- trigonal AlGaLi2O4 in P-3m1: GGA-PBEsol electron effective mass m* 0.39 mₑ